DFT results

* ScPtPdIn(110) surface (F-43m), 9.2 Å thick film: PBEsol work function 4.13 eV
* Ca6Zn5Ga (Cmmm): HISS computed band gap 0.00 eV
* In5As2P2Sb (P1): HSE12 computed band gap 0.92 eV
* Si2GeSb3Te9 (Cm): MACE-MPA-0 (machine-learned potential) (remark: doubtful: it includes the strain energy of another functional's geometry) formation energy -0.06 eV per atom
* Ti5Ta2Nb (Fmm2), neutral vacant Ti site (Va_Ti) (site 1 of 3), 32-atom supercell: HSE06 density of states within about 0.4 eV of the Fermi level 0.971 states/eV per atom
* L21 Co2MnGa, substitutional Hf on the Mn site (Hf_Mn), Hf doping level: 25%: HSE06 density of states within about 0.4 eV of the Fermi level 0.384 states/eV per atom, spin polarisation near the Fermi level -27.71 %, net spin moment of the cell 26.35 μB, largest spin moment on one atom 4.088 μB
* Cu3N (Pm-3m), Ti substituting for Cu, 1 in 24: r2SCAN (remark: doubtful: the moment doesn't fit the electron count, so bands are partly filled on this k-mesh) net spin moment of the cell 1.687 μB, largest spin moment on one atom 0.760 μB
* Y4Ru3Rh (P4/mmm), neutral vacant Ru site (Va_Ru) (site 1 of 3), 32-atom supercell: r2SCAN density of states within about 0.4 eV of the Fermi level 0.667 states/eV per atom